We ran r2SCAN+D3(BJ) on CH7P7O4 [Pc] and found that its conduction-band effective mass is 2.51 m_e.
When C6HCl2N3O6 [C2] (under an applied pressure of 1.5 GPa) is calculated with HSE06+D3 (remark: doubtful), the conduction-band effective mass is 3.82 m_e.